{"compound": "reaction of H3O⁺(aq) with the low-k SiOCH model cluster SiF3-CH3 that hydrolyzes the Si–C bond", "system": "explicit solvation by 3 further H2O, 1 mol dm⁻³ etchant, by an associative mechanism", "method": "ωB97M-V/SMD//B3LYP-D4", "remark": "this method missed its lab check; probably too high, as the hydronium must stay beside the bond", "electronic energy of the third intermediate relative to the separated reactants (adduct) [kJ/mol]": -3.7, "electronic energy of the fourth transition state relative to the separated reactants (Si-O forms, Si-C breaks and 3 H transfers) [kJ/mol]": 122.1, "electronic energy of the product complex relative to the separated reactants [kJ/mol]": -77.1}